Calculated properties

- free-standing rock-salt (Fm-3m) MgO(110) slab with 10 cation layers, 2×2 slab, coverage of 1 H₂O per 50 Å² on each face: one-shot HSE06 on r2SCAN+rVV10 orbitals and geometries (remark: not checked against measurements) energy relative to the bulk rock salt (Fm-3m) phase and free H2O at 0 K 248.8 meV per cation